## α-cristobalite SiO2(101) with 4.9 single silanols per nm², etch step (*NH)(*O)2SiF + HF(g) + NH3(g) → (*O)2SiF2···*NH2 + NH3(g) (HF adding across the Si-N back bond, with NH3 as the proton's relay; NH in place of one of the site's O neighbours), 1.63 nm² cell
r2SCAN+rVV10 results
remark: the saddle covers only a later part of the step
difference in zero-point energy between the transition state and the adsorbed state (TS minus adsorbed): -0.05 eV
ZPE correction to the transition-state energy (vs. separated reactants): 0.17 eV

## β-Si3N4(0001) with 6.0 NH2 and 6.0 NH per nm², etch step (*N)SiF3 + COF2(g) → *N(COF) + SiF4(g) (COF2 breaking the last Si-N back bond; once the site has reacted with 2 HF; the site also has a dative bond), 1.50 nm² cell
r2SCAN+rVV10 results
remark: other bonds change too; the reference surface relaxed to a lower form; the saddle covers only a later part of the step
zero-point energy term ΔZPE in the reaction barrier from the adsorbed state: -0.04 eV
zero-point energy correction to the TS energy with respect to the isolated reactants: -0.01 eV

## (2×1)-reconstructed Ge(100) with SH/H-capped dimers (one of each per dimer), every SH on the same side of the row, etch step (*Ge)2(*GeH)Ge(SH) + HF(g) + HF(g) → (*Ge)2GeF(SH) + *GeH2 + HF(g) (HF breaking the Ge-Ge dimer bond, with a second HF as the proton's relay), initial-state site: d(Ge–S) = 2.26 Å, d(Ge–Ge) = 2.45, 2.46, 2.50 Å, cell area 1.28 nm²
r2SCAN+rVV10 results
remark: the relay never takes the proton
difference in zero-point energy between the transition state and the adsorbed state (TS minus adsorbed): -0.11 eV
ZPE correction to the transition-state energy (vs. separated reactants): 0.01 eV